Simulation summary

crystal	space group	system	theory	result
ZrPtSe2Te2	P3m1, trigonal	ε_[11-20] = +0.75%, uniaxial	r2SCAN+D3(BJ)	volume 26 Å³/atom
AlBN2	R3m	+1.5% uniaxial strain along [0001], other dimensions held	AM05	computed band gap 2.8 eV
KCaBiI6	P312, trigonal	-	GGA-PBEsol	volume 45 Å³/atom
Rb2K2SeS	Pmn21, orthorhombic	(010) in-plane biaxial strain of +1%	GGA-PBEsol	computed band gap 2.1 eV